{"compound": "low-density non-crystalline InGaZnO4 (mass density 4.75 g/cm³)", "system": "O atom (bonded to 1 In, 1 Ga and 1 Zn; 3.89 Å from the defect) at interstitial H (charge +1; as a hydroxyl; nearest metals Zn at 2.3 Å, Zn at 2.4 Å, In at 2.6 Å, Zn at 2.7 Å and Ga at 2.9 Å)", "method": "r²SCAN", "remark": "not checked against measurements; a learned potential made the glass; without the cell's charged background, about 0.2 eV higher per unit of positive charge; with the core hole its sign may differ", "O 1s binding energy shift in the initial-state approximation, relative to the O mean in the pristine film [eV]": -0.37, "ΔEB(O 1s, initial state) with respect to the same site in the defect-free cell [eV]": 0.18}